AcAu4Zn6 (P-6m2), (21-30) surface by r2SCAN -> surface energy σ 1.05 J m-2
MgMoO4 (P-1), (010) surface by r2SCAN -> surface energy σ 0.58 J m-2
Bi3TeSe6 (P21/m, monoclinic), (001) surface plane by r2SCAN+rVV10 -> surface energy σ 0.26 J m-2
CuSbTe (C2/m, monoclinic), (100) surface plane by r2SCAN+rVV10 -> surface energy σ 0.18 J m-2
NiSrGe (Pnma, orthorhombic), (001) surface plane, no spin by r2SCAN -> surface energy σ 0.64 J m-2
Ba4SbCl5 (Immm, orthorhombic), (121) surface plane by r2SCAN -> surface energy σ 0.24 J m-2
GaCu8 (I4/mmm, tetragonal), (411) surface plane by r2SCAN+rVV10 -> surface energy σ 1.90 J m-2
Sn2BeMgP4 (I-4, tetragonal), (123) surface plane by r2SCAN+rVV10 (remark: may be polar) -> surface energy σ 1.11 J m-2